Computed values

SrCaMo2O8 [I-4m2], (101) surface, terminated by O over Mo, O and 2 O, from the bulk band edges
functional: HSE06
ionization energy: 10.32 eV

rankinite (tricalcium disilicate), (010) surface, terminated by Ca over Ca, Ca and 3 O, from the bulk band edges
functional: r2SCAN
ionization energy: 5.36 eV

C12H9I2N3Pb [Cc], (20-1) surface, terminated by H over H and C2HI, from the bulk band edges
functional: HSE06
ionization energy: 5.64 eV

CaCoN [P42/mmc], (100) surface, terminated by Co2N over Ca2N, from the bulk band edges
functional: r2SCAN
ionization energy: 4.50 eV